formula  space group  case  functional  remark  result
InGaZnO4 in the amorphous state  -  O atom (neighbours Ga at 1.84 Å (which has 4 O), Zn at 2.00 Å (4 O), Zn at 2.10 Å (5 O), Zn at 2.22 Å (5 O)), defect-free, melt-quenched sample 5, broadened by 1 eV, energy scale aligned to the experimental peak of ZnO  r2SCAN with a full core hole  not checked against measurements; a learned potential made the glass  O K-edge absorption cross section at the 1st of 3 peaks 1.40 Mb; X-ray absorption cross-section σ at the 2nd of 3 O K-edge peaks 0.52 Mb; σ_peak (O K-edge XAS, peak 3 of 3) 0.40 Mb
amorphous In-Ga-Zn oxide (In:Ga:Zn = 3:1:2)  -  Zn atom (bonded to 4 O at 1.88 to 2.17 Å), defect-free, quenched sample 5  r2SCAN with semicore states  such values missed their lab check; a learned potential made the glass  C_Q (e²qQ/h) of ⁶⁷Zn 40.5 MHz
gas-phase dissociation SiMe2(iBu)⁻ → SiMe2⁻ + iBu  -  -  ωB97M-V//ωB97X-D3(BJ)  not checked against measurements  ΔE_diss(0 K) 3.15 eV
electron-impact fragmentation of AsOBr3 gas into the cation AsBr3⁺ and the atomic anion O⁻  -  -  B2GP-PLYP-D3(BJ)//ωB97X-D3(BJ)  not checked against measurements  thermochemical threshold at 0 K 11.35 eV
gas-phase dissociative electron attachment e⁻ + BMe2(PH3) → BMe2⁻ + PH3  -  -  r2SCAN-D4//ωB97X-D3(BJ)  not checked against measurements  thermochemical threshold at 0 K 1.16 eV
a-InGaZnO (In:Ga:Zn = 5:1:3)  -  In atom (bonded to 6 O; 3.36 Å from the defect) at an O vacancy (charge +2; the missing O was bonded to 3 In and 1 Ga; nearest metals In at 2.3 Å, In at 2.3 Å, Ga at 2.5 Å, In at 2.6 Å and In at 3.4 Å)  HSE06 on r2SCAN geometries  such values missed their lab check, which had only other elements; a learned potential made the glass  quadrupole coupling constant C_Q of ¹¹⁵In 263 MHz
beta-silicon nitride  -  C_Si–P_Si pair, charge -1, atom: N with 1 P at 1.54 Å and 1 Si at 1.66 Å, 1.5 Å from the defect  PBEsol ΔSCF on r2SCAN geometries  such values missed their lab check  N 1s XPS chemical shift vs. the equivalent site in the defect-free crystal -1.64 eV; N 1s core-level binding energy shift relative to the average over N sites in the perfect crystal -1.54 eV
amorphous SiO2 with 4.1 OH/nm²  -  reaction O-H* + MoF6 → O-MoF5* + HF at a full inhibitor layer of butylphosphonic acid (bound by BuPO3H2 + OH* → PC4H10O3* + H2O; 3.4 per nm²), less one molecule per cell,, 1.45 nm² surface unit cell, gas-phase pressure of 10 Pa  transition-state theory on rev-vdW-DF2//r2SCAN+rVV10  not checked against measurements; an unconfirmed saddle; one patch of a glass that a learned potential made; the slab has a lower form; with estimated vibrations  log10 of the forward rate constant from the adsorbed state (s⁻¹) at 400 °C 2.6
the gas-phase reaction Mo(NMe2)5 → Mo(NMe2)4 + NMe2  -  -  a collision-limit estimate on ωB97M(2)//PBE0-D3(BJ)  not checked against measurements  common logarithm of an upper bound on the high-pressure-limit rate constant in s⁻¹ at 200 °C 4.6; common logarithm of an upper bound on the high-pressure-limit rate constant in s⁻¹ at 300 °C 7.1; common logarithm of an upper bound on the high-pressure-limit rate constant in s⁻¹ at 400 °C 8.9
gas-phase dissociative ionization e⁻ + SiMe2F2 → SiMeF2 + CH3⁺ + 2 e⁻  -  -  ωB97M-V//ωB97X-D3(BJ)  not checked against measurements  thermochemical threshold at 0 K 13.99 eV
bare Mo(110)  -  reaction NH3 → NH2* + H*, 1.12 nm² cell  RPBE//r2SCAN+rVV10  r2SCAN+rVV10 missed its lab check on barriers  surface reaction barrier starting from the adsorbed state 0.92 eV; saddle-point energy relative to the isolated reactants 0.26 eV
bare Cu(111)  -  band of the N-H stretch of NH bonded to C and two Cu (one mode per cell) at the reacting site after the step aniline → NHPh* + H* (aniline dissociates at a bond to H), 0.9 nm² cell  r2SCAN+rVV10  the product may have lower forms  average length of the bonds undergoing the stretching vibration 1.016 Å; bond-projected interatomic force constant in Cartesian coordinates 39.9 eV/Å²
amorphous In-Zn oxide (In:Zn = 1:5)  -  Zn atom (with a share of the trapped electrons; neighbours O at 1.95 and 2.03 Å; H at 1.78 Å; nearest metal Zn at 2.42 Å; 1.78 Å from the defect) at an O vacancy holding one H (charge -1; as H on metal; the missing O was bonded to 4 Zn; nearest metals Zn at 1.8 Å, Zn at 1.9 Å, Zn at 2.2 Å, Zn at 2.8 Å and Zn at 3.4 Å)  r²SCAN  not checked against measurements; a learned potential made the glass; it may ionize in a larger cell; metals trap two of the electrons, and in HSE06 such forms are almost never as stable as charge +1; without the cell's charged background, about 0.2 eV higher per unit of positive charge; with the core hole its sign may differ  initial-state Zn 1s core-level binding energy shift relative to the Zn average in the defect-free film 1.40 eV; Zn 1s BE shift (initial state only, same atom, defective minus pristine) 1.12 eV
amorphous Al2O3 with 7.2 OH groups/nm²  -  N atom (in C10H31N5Ta; bonded to H, 2 C and Ta; donating an H bond to O) of reacted Ta(NMe2)5 (turned into C10H31N5Ta (with H from the slab, on O)), surface coverage 0.45 nm⁻²  r2SCAN ΔSCF on r2SCAN+rVV10 geometries  its lab check passed, but had no case like this; one small patch, and a learned potential made the glass; the surface is metastable, as it has a lower form; other products may be lower  N 1s core ionization energy (relative to the vacuum level of the surface with no adsorbate, calibrated using one experimental peak) 404.52 eV
osmium (Os)  P63/mmc  suspended 0.44 nm diameter [2-1-10]-oriented nanowire, 3 atoms in one repeat length  r²SCAN  not checked against measurements; magnetic here, unlike the bulk, perhaps spuriously  energy ΔE above the bulk crystalline phase (T = 0 K) 3.145 eV per atom; excess energy normalized by the nominal surface area at 0 K 3.97 J/m^2
4H-silicon carbide  -  Cu_Si, at the h site of Si, total magnetic moment 1 μ_B for q = -2 and 0 μ_B for q = -3  DD-r2SCAN  -  ΔQ (-2/-3) 0.52 amu^½ Å; largest shift in atomic position between the relaxed -2 and -3 charge states 0.05 Å
alpha-SnO  P4/nmm  interstitial Mo  r2SCAN+rVV10  the spin is unsure; a lower state may be missing  number of unpaired electrons (q = 0) 2; μ_Mo in the PAW sphere at defect charge state q = 0 2.09 Bohr magnetons
gaseous GeH3(OH)  -  -  PBE0-D3(BJ)  -  electric dipole moment 1.49 D; highest occupied molecular orbital eigenvalue, ε_HOMO -8.44 eV; theoretical E_gap (HOMO-LUMO) 7.97 eV; zero-point correction 96.1 kJ mol⁻¹; absolute entropy at 298 K (standard state) 272 J/(mol K); harmonic wavenumber of the strongest infrared band 2136 cm^-1
electron-impact ion-pair formation from gas-phase Ir(SiH3)(CO)4 producing Ir(CO)4⁻ and SiH3⁺  -  -  B2GP-PLYP-D3(BJ)//ωB97X-D3(BJ)  not checked against measurements  thermochemical threshold at 0 K 7.95 eV
clean (100) surface of TiN  -  reaction HfCl4 → HfCl3* + Cl* at a full inhibitor layer of bis(dimethylamino)dimethylsilane (bound by SiMe2(NMe2)2 → SiC4H12N* + C2H6N*; 1.1 per nm²), in-plane cell area 1.78 nm²  r2SCAN+rVV10  not checked against measurements  saddle-point energy relative to the isolated reactants -2.35 eV; transition-state destabilization by the inhibitor (positive if raised), inhibited minus uninhibited surface at their respective best sites -0.30 eV
clean m-HfO2(001)  -  O atom (bonded to H and C, and to 2 Hf of the surface; donating an H bond to O) of intact adsorbed EtOH, surface coverage 0.95 nm⁻²  r2SCAN on r2SCAN+rVV10 geometries  the surface is metastable, as it has a lower form; at best metastable, as a reacted form is lower  Bader charge on O in the ground state -1.29 e; net Bader charge of the core-ionized oxygen atom, core-hole charge included -0.82 e; screening electrons gained by the adsorbate with the core hole (Bader count, which overstates charge transfer) 0.22
bare Si(100) p(2×2) surface with tilted dimers  -  Si atom (bonded to 3 C and N) of intact adsorbed SiMe3(NMe2), surface coverage 0.85 nm⁻²  r2SCAN ΔSCF on r2SCAN+rVV10 geometries  not checked against measurements  ΔBE(Si 2p3/2) vs. Si bonded to N and 3 C in Me3SiNMe2(g) 0.84 eV; initial-state part of the Si 2p3/2 shift (relative to Si bonded to N and 3 C in gaseous SiMe3(NMe2)) 2.34 eV; final-state (screening) part of the Si 2p3/2 shift (relative to Si bonded to N and 3 C in gaseous SiMe3(NMe2)) -1.50 eV
zinc-blende SiGe  F-43m  Hg on Si's site, an ordered alloy, in its lowest form at each charge  DD-r2SCAN  not checked against measurements  diagonal component of the isotropic elastic dipole tensor, P11 = P22 = P33 (charge state -2, EF at VBM, positive for lattice expansion) 6.1 eV
cobalt aluminide (CoAl)  Pm-3m  suspended 0.55 nm diameter [100]-oriented nanowire, 6 atoms per unit cell, composition Al3Co3  GGA-PBEsol  -  mean relative bond-length change Δd/d0 on relaxing the ideal bulk-truncated structure -2.1 %; maximum internuclear distance across the wire 4.2 Å
LiIr3  Imm2  DFT-r2SCAN optimised structure, a0 < c0 < b0  r2SCAN+SOC + Boltzmann transport with a constant relaxation time  the same calculation in r2SCAN missed its lab check on Hall coefficients for a constant mean free path  low-field Hall coefficient R0 for H ∥ a at T = 295 K 1.95 ×10⁻¹⁰ m³/C; ordinary low-field Hall coefficient RH for B ∥ b at 295 K (negative for electrons) 0.874 ×10⁻¹⁰ m³/C; normal Hall coefficient at 295 K in a weak magnetic field parallel to c (negative for n-type conduction) 2.07 ×10⁻¹⁰ m³/C; directionally averaged low-field Hall coefficient R0 at T = 295 K 1.63 ×10⁻¹⁰ m³/C
Nb4N3  I4/mmm  Ru_Nb, lowest-energy inequivalent site  RPBE on r2SCAN geometries  not checked against measurements  E_sol(Ru), μ_Ru = E_bulk(Ru), μ_Nb = E_bulk(Nb) 2.24 eV
the reaction Nb(CH3)3Cl2* + H* → Nb(CH3)2Cl2* + CH4* on Si-terminated NbSi2(10-12)  -  -  harmonic transition-state theory on rev-vdW-DF2  this method missed its lab check on barriers  200 °C forward rate constant per site at unit coverages, log10(k/s⁻¹) 4.3; 300 °C forward rate constant per site at unit coverages, log10(k/s⁻¹) 6.0; 400 °C forward rate constant per site at unit coverages, log10(k/s⁻¹) 7.1
cobalt adatom on rhodium (111)  -  -  transition-state theory on PBEsol  the same calculation in r2SCAN+rVV10 missed its lab check on barriers  per-path rate constant for hopping in the lowest-barrier direction at 25 °C 9.5e+08 s⁻¹; per-path rate constant for hopping in the lowest-barrier direction at 100 °C 4.8e+09 s⁻¹; per-path rate constant for hopping in the lowest-barrier direction at 250 °C 3.1e+10 s⁻¹; per-path rate constant for hopping in the lowest-barrier direction at 400 °C 8.6e+10 s⁻¹
clean Ru(0001) surface  -  Cl atom (in ClMoO2; bonded to Mo) of the adsorbed product of the step MoO2Cl2 → MoO2Cl* + Cl*, surface coverage 0.99 nm⁻²  RPBE ΔSCF on r2SCAN+rVV10 geometries  not checked against measurements; the product may have lower forms  BE(Cl 2p3/2) + Φ(adsorbate-free surface) − BE(Cl 2p3/2, Cl bonded to Mo in MoO2Cl2 gas) -3.08 eV
antimony-doped GaN, rocksalt phase, doping level 8.33% of cation sites  -  no applied stress, one SQS realization with cell contents Ga44Sb4N48  r2SCAN+rVV10  -  average AIM (Bader) charge of Ga 1.71 e; average AIM (Bader) charge of Sb 1.80 e; average AIM (Bader) charge of N -1.72 e
the reaction SiH2Cl2* → SiHCl2* + H* on Si-terminated C54-TiSi2(111) precovered with 8.8 Br per nm²  -  1.36 nm² cell  harmonic transition-state theory on optB88-vdW//rev-vdW-DF2  the same calculation in rev-vdW-DF2 missed its lab check on clean surfaces' barriers; the surface itself rearranges; the layer rearranges into a higher form than its reference, and a lower one may exist; an adsorbed state may be short-lived; the layer has a lower arrangement that the search missed; counts from the reactant's rearranged layer; the top may be too high, as its layer is in a higher form than the reactant's; the search may have missed a lower arrangement of the layer; may include a further rebuilding of the surface; the layer is metastable  log₁₀(k_−1/s⁻¹), reverse step, per site with θ = 1 for each reacting adsorbate, T = 300 °C -0.2
reactant complex of the gas-phase ligand exchange AlH(CH3)2 + AlH(CH3)2 → AlH2(CH3) + Al(CH3)3  -  multiplicity = 1  ωB97X-D3(BJ)  -  Al–C distance (bond broken in the reaction) 1.95 Å; Mayer bond order (MBO) of the Al–C bond cleaved during the reaction 1.11; Al–H distance (bond broken in the reaction) 1.74 Å; Mayer bond order (MBO) of the Al–H bond cleaved during the reaction 0.47; Al-H bond distance (bond that forms during the reaction) 1.74 Å; Al-H Mayer bond order (bond formed by the reaction) 0.47